WMo6 in R-3m, (11-20) surface by r²SCAN+D4 -> E_surf 3.36 J m-2
tetragonal ScZr₄Os₅(121) surface in P4/m by r²SCAN -> E_surf 2.66 J m-2
AgPd2Al5O10H2 in R-3m, (0001) surface by r²SCAN -> E_surf 2.22 J m-2
trigonal Po₂Te₃(112̄1) surface in P3₁21 by r²SCAN+rVV10 -> E_surf 0.33 J m-2
CdSb-type ZnAs(111) surface by r²SCAN+rVV10 -> E_surf 0.70 J m-2
trigonal LiPd₂Be₁₅(101̄2) surface in P3m1 by r²SCAN -> E_surf 2.22 J m-2
hexagonal Os₂TiAl(101̄0) surface in P6₃/mmc by r²SCAN -> E_surf 2.09 J m-2
cubic HfZr₂N₄(310) surface in Fd3̄m by r²SCAN -> E_surf 1.97 J m-2
monoclinic (NO)(B₂F₇) in P2₁, (111)-oriented surface by r²SCAN+rVV10 (remark: may be polar) -> E_surf 0.22 J m-2
Tl3HfS2 in R3m, (0001) surface by r²SCAN+rVV10 -> E_surf 0.26 J m-2
cubic CoAsTe(201) surface in P2₁3, without spin polarization by r²SCAN -> E_surf 1.05 J m-2
monoclinic CsTl₃Sn₄S₆(100) surface in P2₁ by r²SCAN+rVV10 -> E_surf 0.28 J m-2
cubic K₃VO₄(111) surface in P2₁3 by r²SCAN+U (remark: may be polar) -> E_surf 0.40 J m-2
monoclinic Ta₂W₃Si₁₀(100) surface in C2/m by r²SCAN -> E_surf 2.45 J m-2
BaIn2Se2 in R-3m, (01-15) surface by r²SCAN+rVV10 -> E_surf 0.34 J m-2
monoclinic ErBiO₄(111̄) surface in P2/c by r²SCAN -> E_surf 0.94 J m-2